{"formula": "NiCuSi2", "sg": "Cmcm", "xc": "r²SCAN", "DOS at the Fermi level [per eV per atom]": 0.20}
{"formula": "gray antimony (Sb)", "xc": "r²SCAN+D4", "DOS at the Fermi level [per eV per atom]": 0.069}
{"formula": "Sr3Ti2VN6", "sg": "P4/nmm", "xc": "r²SCAN", "DOS at the Fermi level [per eV per atom]": 0.09}
{"formula": "GaSn2Sb", "sg": "P-421m", "xc": "r²SCAN+rVV10", "DOS at the Fermi level [per eV per atom]": 0.01}
{"formula": "Co2Sb2Se5", "sg": "Pmn21", "xc": "r²SCAN+rVV10", "DOS at the Fermi level [per eV per atom]": 0.20}
{"formula": "BiTa2S7", "sg": "C2/m", "xc": "r²SCAN+rVV10", "DOS at the Fermi level [per eV per atom]": 0.189}
{"formula": "Ti11CrGa6", "sg": "P-31m", "xc": "r²SCAN", "DOS at the Fermi level [per eV per atom]": 0.55}
{"formula": "Nb2InSn", "sg": "Cm", "xc": "r²SCAN", "DOS at the Fermi level [per eV per atom]": 0.80}
{"formula": "CoMnFeCrN4", "sg": "I-4", "xc": "r²SCAN", "DOS at the Fermi level [per eV per atom]": 0.39}
{"formula": "FeIn4Si5", "sg": "P3m1", "xc": "r²SCAN", "DOS at the Fermi level [per eV per atom]": 0.20}
{"formula": "BaTiAs2", "sg": "P4/nmm", "xc": "r²SCAN", "DOS at the Fermi level [per eV per atom]": 0.06}
{"formula": "Cu3SiTe", "sg": "Cmcm", "xc": "r²SCAN+rVV10", "DOS at the Fermi level [per eV per atom]": 0.28}
{"formula": "SnMo2O7", "sg": "C2/c", "xc": "r²SCAN+rVV10", "DOS at the Fermi level [per eV per atom]": 0.308}
{"formula": "BaHfAg4", "sg": "Pmma", "xc": "r²SCAN", "DOS at the Fermi level [per eV per atom]": 0.39}
{"formula": "InSi", "sg": "P-3m1", "xc": "r²SCAN", "DOS at the Fermi level [per eV per atom]": 0.20}